r2SCAN+rVV10 predicts that the band of the antisymmetric N-C stretch of CH3 bonded to N (mixed with the rock of CH3 bonded to N; skeletal bend at Si bonded to two C, N and O; one mode per cell) at the reacting site after the step O-H* + SiMe2(NMe2)2 → O-SiMe2(NMe2)* + HNMe2 on OH-terminated α-cristobalite SiO2(101) with 4.9 single Si-OH groups per nm² (lateral cell size 1.6 nm²) (remark: the product may have lower forms) has an avg. bond length (stretching bonds) of 1.469 Å, a longitudinal Cartesian force constant between the bonded atoms of 18.8 eV/Å² and a weight of the assigned motion in the band of 41 %.
r2SCAN+rVV10 gives the band of the antisymmetric Si-H stretch of SiH3 bonded to Si (one mode per cell) at the reacting site after the step Si2H6(g) → Si2H5* + H* (at an adatom and the nearest rest atom (bare Si and bare Si)) on clean Si(111)-2×2 with adatoms (1.5 nm² cell) (remark: the product may have lower forms) an avg. bond length (stretching bonds) of 1.485 Å and a longitudinal Cartesian force constant between the bonded atoms of 16.6 eV/Å².